Simulation summary

Q: What does DFT (PBEsol) give for TiAu2 (space group I4/mmm) (biaxial ε∥ = +1.5%, (110) plane)?
A: The net moment is 0.11 μB per atom.

Task: estimate the PBEsol+SOC result for BaMoCl6 (space group R-3).
Answer: net moment 0.25 μB per atom

Q: What does DFT-LDA give for CuMoO4 (space group P4/nbm)?
A: The net moment is 0.00 μB per atom.

Task: estimate the PBEsol+SOC result for Fe7InN2 (space group Fm-3m).
Answer: net moment 1.28 μB per atom